With rVV10, we obtain for Cd on the Al site (CdAl) in AlSBr (space group C2/m) (1 out of 12) a total spin magnetic moment of the cell of 0.995 μ_B and a highest spin moment of any atom of 0.295 μ_B.

With PBEsol, we obtain for the La-Y-Ni compound LaY3Ni8 (space group Cm) a density of states within about 0.4 eV of the Fermi energy of 0.653 states/eV per atom.

With PET-OMAD-S (machine-learned potential), we obtain for the zirconium tin nitride Zr3SnN (space group Cmcm) a B0 of 132 GPa.

With LDA, we obtain for a neutral Cu vacancy (VCu) in Ag-Cu-Al compound AgCuAl3 (space group I4mm) (relative to the pure elements, supercell of 45 atoms) (remark: doubtful: it includes the strain energy of another functional's geometry) a formation energy E_f of 0.78 eV.

With PET-MAD-S 1.6 (machine-learned potential), we obtain for the W-Al compound W3Al8 (space group C2/m) (remark: without LO-TO splitting) a highest Γ-point phonon frequency of 405 cm⁻¹.

With HSE06, we obtain for BeSnPBi (space group Cc) an a of 8.235 Å, a lattice parameter b of 8.236 Å, a cell length c of 7.034 Å, a ρ of 6.244 g/cm³, a nearest-neighbor distance averaged over all atoms of 2.361 Å and a Bi–neighbour distance averaged over the 2 closest atoms of 2.549 Å.

Calculations on NiAs-type AlP with vdW-DF-C09 yield a density of states within about 0.4 eV of the Fermi energy of 0.184 states/eV per atom.

With SCAN+rVV10, we obtain for MoW2ZrS6Te2 (space group Imm2) a density of states within about 0.4 eV of the Fermi energy of 0.398 states/eV per atom.

With r2SCAN, we obtain for the (101) surface of Co2Pt3Cu (space group P4/mmm) (10.4 Å film) a surface energy σ of 2.05 J m⁻².

With r2SCAN, we obtain for the (10-10) surface of CmCl3 (space group P63/m) (12.7 Å film) an electron affinity χ of 4.44 eV.

With LDA, we obtain for a (010)-oriented surface of nickel silver selenide NiAgSe3 (space group C2/m) (d_slab = 11.6 Å) a work function Φ of 5.23 eV.

Calculations on a (010)-oriented surface of Sr-La-Ga compound SrLaGa2 (space group P21/m) (d_slab = 6.5 Å) with PBEsol yield a work function Φ of 2.96 eV.